DFT results

Formula & Symmetry & System & Functional & Result \\
\hline
Li$_{2}$Bi$_{4}$Se$_{7}$ & #164 & - & r2SCAN+rVV10 & average volume per atom 27.1 Å3/atom \\
magnesium imide & #164 & ISPIN = 1 & r²SCAN & E$_{f}$ -0.71 eV/atom \\